Calculated properties

compound  case  functional  remark  log k (base 10, k in s⁻¹) for the surface reaction from the adsorbed state at 250 °C
a-HfO₂ with an OH site density of 6.7 sites/nm²  reaction SiH3(nBu) → SiH2(nBu)* + H* (with one of the surface's OH pulled off it and onto the Si in the product's settled form, so that the unit has no bond to the surface; SiH3(nBu) = butylsilane), cell footprint 1.19 nm², gas pressure set to 10 Pa  transition-state theory on optB88-vdW//r2SCAN+rVV10  r2SCAN+rVV10 missed its lab check on sticking probabilities; one patch of a glass that a learned potential made; with estimated vibrations  1.0
bare copper(111)  reaction [C4H9N]H* + RuO4 → [C4H9N]ORuO2(OH)* at a full inhibitor layer of butylamine (bound by BuNH2 → C4H10N* + ½ H2; 6.1 per nm²), cell footprint 1.48 nm², gas pressure set to 10 Pa  transition-state theory on rev-vdW-DF2//r2SCAN+rVV10  not checked against measurements; an unconfirmed saddle; the adsorbed precursor is ionized, so this holds only at about one per cell; with estimated vibrations  0.3
bare tungsten(110)  reaction Si(OH)(OtBu)3 → Si(OtBu)3* + OH* (Si(OH)(OtBu)3 = tris(tert-butoxy)(hydroxy)silane) at a full inhibitor layer of butanethiol (bound by BuSH → C4H9S* + ½ H2; 6.1 per nm²), less one molecule per cell,, cell footprint 1.48 nm², gas pressure set to 10 Pa  transition-state theory on optB88-vdW//r2SCAN+rVV10  not checked against measurements; a surface atom is drawn up, over an unknown barrier; from a constrained structure, not a true saddle; its electronic state is in doubt; the reference layer relaxed to a lower form; with estimated vibrations  -57.7
methylated amorphous SiO2 (a model of SiOCH), with 2.8 Si-CH3 and 1.4 OH per nm², carrying the product of O-H* + Mo(MeCp)(CO)2(NO) → O-Mo(CO)2(NO)* + MeCpH  reaction Mo(CO)2(NO)* + H2 → MoH(CO)2(NO)* + H* (with that H on an atom that held the fragment), cell footprint 1.45 nm², gas pressure set to 10 Pa  transition-state theory on ωB97M-V//r2SCAN+rVV10  not checked against measurements; one patch of a glass that a learned potential made; the slab may have a lower form; with estimated vibrations  3.3